First-principles data

Formula  Case  Method  Remark  Result
bare Cu2O(111)  Si atom (in Cl3Si; bonded to 3 Cl, and to O of the surface) of reacted SiCl4 (split into Cl3Si (on Cu and O) and Cl (on Cu)), coverage 0.81 per nm²  r²SCAN ΔSCF on r²SCAN+rVV10 geometries  not checked against measurements; another termination may be more stable; the surface is metastable, as it has a lower form; includes a rearrangement of the slab; other products may be lower  initial-state component of the Si 2p3/2 binding energy shift with respect to Si coordinated by 4 Cl atoms in gaseous SiCl4 0.24 eV
α-cristobalite SiO2(101) slab with single (Q3) silanols at a coverage of 4.9 nm⁻²  Si atom (in C3H9ClSbSeSi; bonded to 3 C and Se) of the adsorbed product of the step O-SbCl2* + Se(SiMe3)2 → O-SbCl(Se(SiMe3))* + SiMe3Cl (earlier: SbCl3 binds at O-H and loses Cl as HCl), coverage = 0.61/nm2  r²SCAN ΔSCF on r²SCAN+rVV10 geometries  not checked against measurements; the product may have lower forms  initial-state part of the Si 2p3/2 shift (relative to Si bonded to 3 C and Se in gaseous Se(SiMe3)2) 0.44 eV